Computed values

crystal, space group, theory, result
bismuth gallium titanium sulfide BiGaTi2S6, P2_1/m, r²SCAN, titanium 3d occupation number per atom 2.6; occupied Ti 3d band center relative to the Fermi level -2.83 eV; sulfur 3p occupation number per atom 4.7; occupied S 3p band center relative to the Fermi level -3.81 eV
ZrTiCo11, Imm2, r²SCAN, zirconium 4d occupation number per atom 3.2; occupied Zr 4d band center relative to the Fermi level -2.63 eV; titanium 3d occupation number per atom 3.0; occupied Ti 3d band center relative to the Fermi level -2.49 eV; cobalt 3d occupation number per atom 7.7; occupied Co 3d band center relative to the Fermi level -2.92 eV
La7CoBr12, R-3, r²SCAN+rVV10, lanthanum 5d occupation number per atom 1.9; barycentre of the filled part of the La 5d band referenced to the valence band edge E_v -3.16 eV; lanthanum 4f occupation number per atom 0.2; barycentre of the filled part of the La 4f band referenced to the valence band edge E_v -2.74 eV; cobalt 3d occupation number per atom 7.7; barycentre of the filled part of the Co 3d band referenced to the valence band edge E_v -2.14 eV
LiSrAmTeO6, Pc, r²SCAN, tellurium 5p occupation number per atom 1.2; barycentre of the filled part of the Te 5p band referenced to the valence band edge E_v -6.56 eV; oxygen 2p occupation number per atom 5.0; barycentre of the filled part of the O 2p band referenced to the valence band edge E_v -3.59 eV
CsRhCdH6, P312, r²SCAN, hydrogen 1s occupation number per atom 1.3; barycentre of the filled part of the H 1s band referenced to the valence band edge E_v -2.70 eV
intermetallic Ni9Ga2Al, P4/mmm, r²SCAN, nickel 3d occupation number per atom 8.8; occupied Ni 3d band center relative to the Fermi level -2.01 eV; gallium 4s occupation number per atom 1.3; occupied Ga 4s band center relative to the Fermi level -7.42 eV; gallium 4p occupation number per atom 2.5; occupied Ga 4p band center relative to the Fermi level -4.38 eV
C13H9Cu2IN4, P2_1/m, r²SCAN+rVV10, hydrogen 1s occupation number per atom 0.6; barycentre of the filled part of the H 1s band referenced to the valence band edge E_v -7.04 eV; iodine 5p occupation number per atom 5.6; barycentre of the filled part of the I 5p band referenced to the valence band edge E_v -1.95 eV
intermetallic SrAu3Bi3, P6_3/m, r²SCAN+rVV10, gold 5d occupation number per atom 9.7; occupied Au 5d band center relative to the Fermi level -4.85 eV; bismuth 6s occupation number per atom 1.9; occupied Bi 6s band center relative to the Fermi level -11.03 eV; bismuth 6p occupation number per atom 3.4; occupied Bi 6p band center relative to the Fermi level -3.04 eV
BaGeV2O8, C2/m, r²SCAN, vanadium 3d occupation number per atom 2.9; barycentre of the filled part of the V 3d band referenced to the valence band edge E_v -2.99 eV; oxygen 2p occupation number per atom 4.9; barycentre of the filled part of the O 2p band referenced to the valence band edge E_v -2.09 eV
yttrium cobalt chloride Y7CoCl12, R-3, r²SCAN+rVV10, yttrium 4d occupation number per atom 1.8; barycentre of the filled part of the Y 4d band referenced to the valence band edge E_v -3.13 eV; cobalt 3d occupation number per atom 7.8; barycentre of the filled part of the Co 3d band referenced to the valence band edge E_v -1.85 eV; chlorine 3p occupation number per atom 5.4; barycentre of the filled part of the Cl 3p band referenced to the valence band edge E_v -6.04 eV
intermetallic Ba2Mg9In3, C2/c, r²SCAN, barium 5p occupation number per atom 6.0; occupied Ba 5p band center relative to the Fermi level -13.88 eV; indium 5s occupation number per atom 1.6; occupied In 5s band center relative to the Fermi level -5.67 eV; indium 5p occupation number per atom 3.9; occupied In 5p band center relative to the Fermi level -1.90 eV
sodium yttrium plutonium selenide Na4Y3PuSe8, R-3m, r²SCAN+rVV10, yttrium 4d occupation number per atom 1.8; plutonium 6d occupation number per atom 2.1; plutonium 5f occupation number per atom 5.3; barycentre of the filled part of the Pu 5f band referenced to the valence band edge E_v -0.56 eV; selenium 4p occupation number per atom 4.8; barycentre of the filled part of the Se 4p band referenced to the valence band edge E_v -2.49 eV
SrEuZrTiO6, F-43m, r²SCAN, europium 5d occupation number per atom 0.8; occupied Eu 5d band center relative to the Fermi level -5.33 eV; europium 4f occupation number per atom 6.9; occupied Eu 4f band center relative to the Fermi level -0.16 eV; zirconium 4d occupation number per atom 1.8; occupied Zr 4d band center relative to the Fermi level -6.11 eV
La6Ge3TeS2, C2/m, r²SCAN+rVV10, lanthanum 5d occupation number per atom 2.0; lanthanum 4f occupation number per atom 0.1; occupied La 4f band center relative to the Fermi level -1.36 eV; germanium 4s occupation number per atom 1.4; occupied Ge 4s band center relative to the Fermi level -7.10 eV; germanium 4p occupation number per atom 3.1
Ba7Cr(BO3)6, P-1, r²SCAN+U, barium 5p occupation number per atom 5.9; barycentre of the filled part of the Ba 5p band referenced to the valence band edge E_v -10.48 eV; chromium 3d occupation number per atom 4.0; barycentre of the filled part of the Cr 3d band referenced to the valence band edge E_v -3.04 eV; boron 2p occupation number per atom 1.1; barycentre of the filled part of the B 2p band referenced to the valence band edge E_v -3.94 eV
intermetallic Ba5PtAg, P2_1/m, r²SCAN, barium 5p occupation number per atom 6.0; occupied Ba 5p band center relative to the Fermi level -14.51 eV; platinum 5d occupation number per atom 9.5; occupied Pt 5d band center relative to the Fermi level -3.02 eV; silver 4d occupation number per atom 9.9; occupied Ag 4d band center relative to the Fermi level -4.81 eV
copper zinc manganese sulfide Cu2ZnMnS4, I-42m, r²SCAN, sulfur 3p occupation number per atom 5.0; occupied S 3p band center relative to the Fermi level -3.41 eV
strontium indium uranium bromide SrIn2UBr8, P-1, r²SCAN+U, bromine 4p occupation number per atom 5.4; barycentre of the filled part of the Br 4p band referenced to the valence band edge E_v -2.29 eV
C5H6OS, P2_12_12_1, r²SCAN+rVV10, sulfur 3p occupation number per atom 3.7; barycentre of the filled part of the S 3p band referenced to the valence band edge E_v -3.49 eV
intermetallic Nb2Co7, Fmmm, r²SCAN, niobium 4d occupation number per atom 4.4; occupied Nb 4d band center relative to the Fermi level -2.86 eV; cobalt 3d occupation number per atom 7.8; occupied Co 3d band center relative to the Fermi level -2.73 eV
intermetallic Y2Mg3Au2, C2/m, r²SCAN, yttrium 4d occupation number per atom 2.4; occupied Y 4d band center relative to the Fermi level -1.95 eV; gold 5d occupation number per atom 9.7; occupied Au 5d band center relative to the Fermi level -5.21 eV
Ni2VSe4, P-42m, r²SCAN+rVV10, nickel 3d occupation number per atom 8.6; occupied Ni 3d band center relative to the Fermi level -2.20 eV; vanadium 3d occupation number per atom 3.9; occupied V 3d band center relative to the Fermi level -2.26 eV; selenium 4p occupation number per atom 4.5; occupied Se 4p band center relative to the Fermi level -3.18 eV
C14H26N2O8, C2, r²SCAN+rVV10, nitrogen 2p occupation number per atom 3.9; barycentre of the filled part of the N 2p band referenced to the valence band edge E_v -6.57 eV
Nb2Co2Al, P4/mbm, r²SCAN, niobium 4d occupation number per atom 4.4; occupied Nb 4d band center relative to the Fermi level -2.82 eV; cobalt 3d occupation number per atom 7.8; occupied Co 3d band center relative to the Fermi level -2.38 eV; aluminum 3p occupation number per atom 2.3; occupied Al 3p band center relative to the Fermi level -3.30 eV
Ac2H2TeSe, P-3m1, r²SCAN, actinium 6d occupation number per atom 1.9; actinium 5f occupation number per atom 0.4; barycentre of the filled part of the Ac 5f band referenced to the valence band edge E_v -1.55 eV; hydrogen 1s occupation number per atom 1.1; barycentre of the filled part of the H 1s band referenced to the valence band edge E_v -1.67 eV; tellurium 5s occupation number per atom 1.6
tantalum molybdenum telluride Ta2MoTe6, C2/m, r²SCAN+rVV10, tantalum 5d occupation number per atom 4.1; occupied Ta 5d band center relative to the Fermi level -2.67 eV; molybdenum 4d occupation number per atom 5.5; occupied Mo 4d band center relative to the Fermi level -2.25 eV; tellurium 5s occupation number per atom 1.8; occupied Te 5s band center relative to the Fermi level -11.41 eV
NaNiAsO4, R-3, r²SCAN+U, oxygen 2p occupation number per atom 5.1; barycentre of the filled part of the O 2p band referenced to the valence band edge E_v -2.64 eV
intermetallic Mg12In5Bi2, C2/m, r²SCAN, bismuth 6p occupation number per atom 4.4; occupied Bi 6p band center relative to the Fermi level -2.79 eV
Y4BBr6, C2/c, r²SCAN+rVV10, yttrium 4d occupation number per atom 1.8; occupied Y 4d band center relative to the Fermi level -3.33 eV; boron 2p occupation number per atom 2.7; occupied B 2p band center relative to the Fermi level -1.45 eV; bromine 4p occupation number per atom 5.3; occupied Br 4p band center relative to the Fermi level -5.02 eV
intermetallic Ca3Cu4Ga2, C2/m, r²SCAN, copper 3d occupation number per atom 9.8; occupied Cu 3d band center relative to the Fermi level -3.17 eV; gallium 4s occupation number per atom 1.5; occupied Ga 4s band center relative to the Fermi level -6.45 eV; gallium 4p occupation number per atom 3.3; occupied Ga 4p band center relative to the Fermi level -2.29 eV
thallium indium molybdenum oxide TlInMo2O8, Pnma, r²SCAN, indium 5p occupation number per atom 0.7; barycentre of the filled part of the In 5p band referenced to the valence band edge E_v -3.74 eV; molybdenum 4d occupation number per atom 3.4; barycentre of the filled part of the Mo 4d band referenced to the valence band edge E_v -3.59 eV; oxygen 2p occupation number per atom 4.7; barycentre of the filled part of the O 2p band referenced to the valence band edge E_v -1.91 eV
intermetallic MgPd6Ag3, P2_1/m, r²SCAN, palladium 4d occupation number per atom 9.5; occupied Pd 4d band center relative to the Fermi level -2.24 eV; silver 4d occupation number per atom 9.8; occupied Ag 4d band center relative to the Fermi level -4.33 eV